DFT results

RbKPdCl4 (Pmmm) by PET-MAD-S 1.6 (machine-learned potential) -> θ_D from the mean sound velocity 205.4 K
monoclinic InB3P4 (No. 8) by DFT (PBEsol) -> computed band gap E_g 0.00 eV
cubic KRbCl2 (No. 225) by HSE06 hybrid DFT -> computed band gap E_g 6.18 eV
cubic TaZr3C (No. 221), in the Ti3TaC lattice by HISS -> near-Fermi-level density of states (DOS, window half-width ≈ 0.2 eV) 0.531 states/eV per atom
rhombohedral AlIn4As4Sb (No. 160) by r2SCAN50 -> computed E_g^dir 1.940 eV
monoclinic Zn4CuPt (No. 12) by vdW-DF3-opt1 -> cell volume per atom 13.4 Å^3/atom
rhombohedral Al3CoTa2 (No. 166), pressure: 10 GPa by DFT (PBEsol) -> near-Fermi-level density of states (DOS, window half-width ≈ 0.2 eV) 0.745 states/eV per atom, direction-averaged Drude plasma frequency 3.783 eV, bare in-plane plasma frequency ω_p,ab 3.729 eV, intraband plasma frequency ω_p (E ∥ c) 3.890 eV, (ρλ)_avg over directions 12.05 10⁻¹⁶ Ω m², basal-plane ρλ 12.70 10⁻¹⁶ Ω m²
hexagonal InZr4N2S (No. 187) by mBEEF (remark: doubtful: it includes the strain energy of another functional's geometry) -> heat of formation -1.46 eV/atom
trigonal SrNa2S2 (No. 164) by HSE06 hybrid DFT -> computed band gap E_g 3.98 eV
trigonal Pt2Rh (No. 164) by r2SCAN meta-GGA -> computed band gap E_g 0.00 eV
HfRu2B2 (I4/mmm), at 12 GPa by optB88-vdW (remark: without LO-TO splitting) -> highest optical phonon frequency at Γ 648 1/cm
tetragonal W7Mo (No. 123) by r2SCAN meta-GGA (remark: doubtful) -> near-Fermi-level density of states (DOS, window half-width ≈ 0.2 eV) 0.463 states/eV per atom
hexagonal AlPd2Y (No. 194), [11-20], [1-100] shear strain component = +1.12% by vdW-DF-cx -> computed band gap E_g 0.00 eV
Na2HgSiS3Se (Cm) by DFT (PBEsol) -> CBM effective mass 0.21 m_e
LiSr2NSe (P4/mmm) by DFT (PBEsol) -> G_H 40.22 GPa, Young's modulus (Voigt–Reuss–Hill average) 97.00 GPa, elastic constant C11 131.4 GPa, elastic constant C12 28.58 GPa, elastic constant C13 20.25 GPa, elastic constant C33 99.63 GPa
monoclinic SrBa5S2Se4 (No. 12) by r2SCAN+D3(BJ)+SOC -> ΔE_mix vs. Immm Ba3SSe2 and Immm Sr3SSe2 9.710 meV per atom
Y3ScAs3S (Amm2) by PET-OMAD-S (machine-learned potential) -> B_0 88 GPa
TiSiO4 (Cmmm) by SevenNet-l3i5 (machine-learned potential) -> cell volume per atom 9.3 Å^3/atom
tetragonal GeS2 (No. 122), +2.4% biaxial strain parallel to (110), zero out-of-plane strain by HSE06 hybrid DFT -> lowest optical phonon frequency at Γ (imaginary shown as negative) 90.67 1/cm
monoclinic Zn3MgS2Te2 (No. 5) by PET-OMat-S (machine-learned potential) -> cell volume per atom 25.4 Å^3/atom
cubic CoFe2 (No. 227) by HSE06 hybrid DFT (remark: doubtful) -> cell volume per atom 12.8 Å^3/atom
hexagonal TaMoWC3 (No. 174) by PET-OMat-S (machine-learned potential) -> elastic constant C44 185.7 GPa, Poisson's ratio from the Hill-averaged bulk and shear moduli 0.240, isotropic aggregate V_P 6.904 km/s, polycrystalline shear wave velocity 4.039 km/s, θ_D from the mean sound velocity 602.9 K
tetragonal SnAg2MgSe4 (No. 111), uniaxial [001] strain of +3%, laterally clamped by HSE06 hybrid DFT -> computed E_g^dir 0.964 eV, strain energy per atom 4.512 meV per atom, uniaxial stress (tension positive) 1.717 GPa
tetragonal AlPd2LaMg (No. 119) by optB88-vdW -> heat of formation -0.80 eV/atom